With r2SCAN meta-GGA, we obtain for Ti3Ru4In [R-3m] a volume of 15 Å³/atom.

Calculations on ScRhIrZn intermetallic [Pmmm, orthorhombic] with r2SCAN meta-GGA yield a volume of 15 Å³/atom.

Calculations on calcium lanthanum rhodium oxide (Ca2LaRhO6) [P2_1/c, monoclinic] with r2SCAN meta-GGA yield a volume of 14 Å³/atom.

Calculations on francium silver thorium telluride (FrAgThTe3) [Cmcm, orthorhombic] with r2SCAN+rVV10 yield a volume of 38 Å³/atom.

Calculations on ScPdPt intermetallic [Cmcm, orthorhombic] with r2SCAN meta-GGA yield a volume of 17 Å³/atom.

Calculations on calcium gallium rhodium oxide (Ca2GaRhO5) [Cmc2_1, orthorhombic] with r2SCAN meta-GGA yield a volume of 12 Å³/atom.

With r2SCAN meta-GGA, we obtain for potassium copper rhodium fluoride (K2CuRh3F12) [C2/m, monoclinic] a volume of 16 Å³/atom.

Calculations on Pd14AuAl intermetallic [Amm2, orthorhombic] with r2SCAN meta-GGA yield a volume of 15 Å³/atom.

With r2SCAN meta-GGA, we obtain for TiVMoRh intermetallic [P4mm, tetragonal] a volume of 15 Å³/atom.

With r2SCAN meta-GGA, we obtain for strontium cobalt carbide (SrCoC) [P2_1/c, monoclinic] a volume of 16 Å³/atom.

With r2SCAN meta-GGA, we obtain for Ba8RhPd2Ag intermetallic [P2/m, monoclinic] a volume of 45 Å³/atom.

With r2SCAN meta-GGA, we obtain for CeNi4Al intermetallic [Cmmm, orthorhombic] a volume of 14 Å³/atom.